| Compound | Symmetry | Method | B$_{0}$ [GPa] |
|---|---|---|---|
| ordered Si$_{1.5}$Ge$_{0.5}$N$_{2}$O | #1 | MACE-MPA-0 (machine-learned potential) | 112 |
| CoSiV | #216 | DFT (PBEsol) | 209 |
| RhRu | #123 | PET-OMAD-S (machine-learned potential) | 299 |
| ordered Sn$_{0.5}$Si$_{0.125}$Ge$_{0.375}$O$_{2}$ | #71 | rigid-ion Morse (force field) | 250 |
| TiTaNbC3 | P3m1 | PET-OMat-S (machine-learned potential) | 281 |
| Sn5Si3 | P-43m | DFT-LDA | 60 |
| AgIrSi$_{2}$ | #31 | PET-OMAD-S (machine-learned potential) | 168 |
| ordered Ga$_{0.25}$Al$_{0.75}$As$_{0.5}$Sb$_{0.25}$P$_{0.25}$ | #6 | SevenNet-0 (machine-learned potential) | 65 |
| RbNaF2 | P4/mmm | PET-MAD-S 1.6 (machine-learned potential) | 36 |
| B6N3As2P | P31m | MACE-MPA-0 (machine-learned potential) | 192 |
| PdAuSn8 | C222 | DFT (PBEsol) | 65 |
| Hg5Se2Te3 | Imm2 | PET-OMat-S (machine-learned potential) | 37 |